First-principles data

formula, symmetry, case, functional, remark, result
ordered Mg0.5Cd0.5Se, No. 156, "P_Se defect (site 5 of 6), on 1 of 24 sublattice sites", r2SCAN+rVV10, -, net spin moment of the cell 1 μB; largest spin moment on one atom 0.447 μB
SnVTi, No. 139, "(001)-oriented surface, 7.1 Å thick", PET-MAD-S 1.6 (machine-learned potential), -, surface energy 1.2 J/m²
ordered BiI2.5Br0.5, No. 1, -, r2SCAN+D3(BJ), -, formation energy -0.8 eV per atom
CuRhHf4, No. 123, "(110)-oriented surface, 9.0 Å thick", WC, -, density of states within about 0.2 eV of the Fermi level 0.790 states/eV per atom
Ga4Co2TaZr11, No. 38, -, r2SCAN, -, lattice constant a 6.725 Å; lattice constant b 13.45 Å; lattice constant c 7.766 Å
Y5ScAl4, P4/mmm, "neutral Sc vacancy, 40-atom cell", PBEsol, -, density of states within about 0.4 eV of the Fermi level 0.743 states/eV per atom
RhMgSi2, No. 63, "(010)-oriented surface, 13.4 Å thick", PBEsol, -, density of states within about 0.2 eV of the Fermi level 0.276 states/eV per atom
YTl2BiS4, P2/m, "Zr substituting for Bi, 1 in 4", HSE06, doubtful: it includes the strain energy of another functional's geometry, substitution energy -3.0 eV